Crystal	Space group	System	Theory	Remark	Result
tetragonal Pt5ZnAs	P4/mmm, no. 123	-	r2SCAN	-	length of lattice vector a 3.924 angstrom; unit-cell edge length c 7.121 angstrom
Zn-substituted wurtzite AlN, 12.5% on cation sites, with 4.17% of N sites vacant to compensate	-	zero pressure, one Al42Zn6N46 SQS	LDA	not checked against measurements	unit-cell dimension a 3.113 angstrom; unit-cell edge c 4.986 angstrom
polar orthorhombic (Pca21) HfO2 with Sr on 6.25% of the cation sites and compensating vacancies on 3.12% of the O sites, with the dopants filling adjacent cation planes in turn, normal to the polar phase's b axis	-	stress-free, Hf30Sr2O62 cell	HSE06	not checked against measurements	unit-cell dimension a 5.278 angstrom; lattice constant b 5.043 angstrom; unit-cell edge c 5.111 angstrom
Be-substituted ZnO in the layered hexagonal phase, kept flat, with Be at 50% cation-site occupancy	-	zero pressure, one Zn24Be24O48 SQS	r2SCAN	not checked against measurements	unit-cell dimension a 3.019 angstrom; unit-cell edge c 4.885 angstrom